At the rMS-RPBEl level, GeMg2Se6Ti (R3, no. 146) shows an energy of formation of -0.75 eV per atom.
At the evGW0@r2SCAN level, scandium gallium aluminum nitride (ScGa2AlN4) (Amm2, no. 38) shows a computed band gap of 3.85 eV.
According to DFT-HSE06, indium aluminum gallium arsenide (InAl2Ga2As5) (Imm2, no. 44) has an energy of formation of -0.50 eV per atom.
At the MACE-MPA-0+D3(BJ) (machine-learned potential) level, HfS3Se5Sn3 (P3m1, no. 156) shows a lowest optical phonon at the zone centre (negative if imaginary) of 13.22 cm⁻¹.
According to HLE16, SrCaMgTeO6 (Cm) has a mean electronic relative permittivity of 3.266 and a long-wavelength refractive index (mean over directions) of 1.807.
At the r2SCAN+rVV10 level, Ge4S3SeTe4 (P3m1, no. 156) shows a density of states within about 0.4 eV of the Fermi level of 0.606 states/eV per atom.
At the DFT-r2SCAN level, thallium lead bromide (TlPbBr3) (R3c, no. 161) shows a computed band gap of 2.88 eV.
At the DFT-PBEsol level, LuGaNb2O8 (Cm) (remark: without LO-TO splitting) shows a top optical phonon of 885 cm⁻¹.
At the DFT-PBEsol level, rubidium cadmium oxide (Rb2CdO2) (I4/mmm, no. 139) shows a long-wavelength refractive index (mean over directions) of 1.806.
At the GFN1-xTB (tight binding) level, lead germanide (PbGe9) (I-4m2, no. 119) (remark: without LO-TO splitting) shows a top optical phonon of 218 cm⁻¹.
At the r2SCAN+rVV10 level, LaRuGe (P4/nmm) shows an energy of formation of -0.74 eV per atom.
At the optB88-vdW level, Ba2I2Te (R-3m, no. 166) shows a mean electron mass of 0.67 electron masses.